## LiCAF (P-31m, No. 162)
WC results
remark: doubtful: it includes the strain energy of another functional's geometry
energy relative to the P-31c ordering: 322.6 meV atom⁻¹